Task: estimate the transition-state theory on r²SCAN+rVV10 result for the reaction O-H* + Ge2H6 → O-GeH2(GeH3)* + H2 on a-SiO<sub>2</sub> with a surface OH coverage of 4.1 per nm² (1.45 nm² slab cell, gas phase at 10 Pa) (remark: this method missed its lab check on sticking probabilities; one patch of a glass that a learned potential made; the slab has a lower form).
Answer: Arrhenius activation energy of the surface reaction starting from the adsorbed state at 250 °C 1.67 eV, log10 of the frequency factor for reaction of the adsorbed molecule in s⁻¹ at 250 °C 11.7, log10 k<sub>fwd</sub> (k<sub>fwd</sub> in s⁻¹, adsorbed reactant) at 250 °C -4.5, base-10 logarithm of the reverse rate coefficient in s⁻¹ at 250 °C -5.9 and log10 of the reaction probability at 250 °C -16.2

Task: estimate the transition-state theory on optB88-vdW//r²SCAN+rVV10 result for the reaction RuCp2 → C10H9Ru* + H* (by C-H scission; RuCp2 = bis(cyclopentadienyl)ruthenium) at a full inhibitor layer of trimethoxy(propyl)silane (bound by Si(nPr)(OMe)3 → SiC6H15O3* + ½ H2; 1.9 per nm²) on bare Ru(0001) surface (1.57 nm² slab cell, gas phase at 10 Pa) (remark: not checked against measurements; the inhibitors move aside, over an unknown barrier; with estimated vibrations).
Answer: Arrhenius activation energy of the surface reaction starting from the adsorbed state at 250 °C 1.08 eV, log10 k<sub>fwd</sub> (k<sub>fwd</sub> in s⁻¹, adsorbed reactant) at 250 °C 1.6, base-10 logarithm of the reverse rate coefficient in s⁻¹ at 250 °C 7.4 and log10 of the reaction probability at 250 °C -7.5